Calculated properties

At the r2SCAN meta-GGA level, orthorhombic InAl2PAs2 (Imm2) shows a frequency of the lowest Γ-point optical mode (negative values denote imaginary frequencies) of 80.68 1/cm, a mean phonon thermal conductivity κph at a temperature of 300 K of 27.44 W/mK and an isotropic average of the lattice thermal conductivity tensor at 300 K in the absence of isotopic disorder of 27.49 W/mK. According to DFT (PBEsol), tetragonal TaCuPtPd (I-4m2) has a frequency of the lowest Γ-point optical mode (negative values denote imaginary frequencies) of 128.4 1/cm, an e-ph resistivity at 300 K (I ∥ ab) of 42.73 micro-ohm cm, a ρc (phonon-limited, 300 K) of 144.1 micro-ohm cm, an EPC constant λ of 0.719 and a mean free path of electrons at 300 K of 3.273 nm. At the SevenNet-l3i5+D3(BJ) (machine-learned potential) level, rhombohedral Bi3SbSe2Te4 (R3m) shows a frequency of the lowest Γ-point optical mode (negative values denote imaginary frequencies) of 22.34 1/cm. At the DFT (PBEsol) level, In3GaAlN5 (R3m) (+3% biaxial strain in the (10-10) plane) shows a frequency of the lowest Γ-point optical mode (negative values denote imaginary frequencies) of 57.20 1/cm. According to DFT (PBEsol), tetragonal Sc3RuPt2 (P4/mmm) has a frequency of the lowest Γ-point optical mode (negative values denote imaginary frequencies) of 77.09 1/cm, an e-ph resistivity at 300 K (I ∥ ab) of 7.518 micro-ohm cm, a ρc (phonon-limited, 300 K) of 10.43 micro-ohm cm, an EPC constant λ of 0.165 and a mean free path of electrons at 300 K of 19.27 nm. At the r2SCAN meta-GGA level, CoPt2NiSi2 (R3m) shows a frequency of the lowest Γ-point optical mode (negative values denote imaginary frequencies) of 101.2 1/cm. According to DFT (PBEsol), tetragonal Mn2As (P4/nmm) has a frequency of the lowest Γ-point optical mode (negative values denote imaginary frequencies) of 68.25 1/cm. According to DFT (PBEsol), rock-salt HfC (+2% biaxial strain parallel to (111)) has a frequency of the lowest Γ-point optical mode (negative values denote imaginary frequencies) of 409.4 1/cm. According to r²SCAN+D3(BJ)-ATM, rhombohedral Ba3P2Se8 (R-3m) has a frequency of the lowest Γ-point optical mode (negative values denote imaginary frequencies) of -36.60 1/cm. According to HSE03, ZrPtNi4 (F-43m) (at 7.5 GPa) has a frequency of the lowest Γ-point optical mode (negative values denote imaginary frequencies) of 135.8 1/cm. According to DFT (PBEsol), cubic Lu4NO3 (Pm-3m) has a frequency of the lowest Γ-point optical mode (negative values denote imaginary frequencies) of 120.6 1/cm, an EPC constant λ of 0.594 and a mean free path of electrons at 300 K of 6.213 nm. According to r²SCAN+D3(BJ), monoclinic Zr2SSe3 (Pm) has a frequency of the lowest Γ-point optical mode (negative values denote imaginary frequencies) of 68.47 1/cm.